Simulation summary

At the r2SCAN+rVV10 with HSE06 band edges level, selenium incorporated on the sulfur sublattice in 3R-moly disulfide (Wyckoff 3a site with 3 Mo neighbours, mean distance 2.40 Å, chemical potentials set to the elemental phases) (remark: not checked against measurements) shows a formation energy with Fermi level in mid gap of 0.37 eV and a most stable charge with Fermi level in mid gap of 0.00 e. According to ωB97M(2)//PBE0-D3(BJ), the gas-phase reaction InMe2(OiPr) → InMe(OiPr) + Me (remark: not checked against measurements) has a bond dissociation enthalpy at 298 K of 264.1 kJ/mol. At the PBEsol ΔSCF on r2SCAN+rVV10 geometries level, an Al atom (in C4H10AlO; bonded to O and C, and to 3 O of the surface) of reacted AlMe2(OiPr) (split into C4H10AlO (on Al and O) and CH3 (on Al)) on bare (0001) surface of α-Al2O3 (coverage 0.73 × 10¹⁴ cm⁻²) (remark: its lab check passed, but had no case like this; its calibration, in a metal, may not carry over; other products may be lower) shows a core-level Al 2p3/2 binding energy (from the vacuum level of the adsorbate-free surface, calibrated to one measured line) of 79.75 eV. According to r2SCAN with semicore states, an O atom (bonded to 1 In, 2 Ga and 1 Zn at 1.85 to 2.49 Å) in a-InGaZnO (In:Ga:Zn = 1:2:1) (defect-free, melt-quenched sample 3) (remark: such values missed their lab check; a learned potential made the glass) has a quadrupole coupling C_Q of ¹⁷O of 2.22 MHz.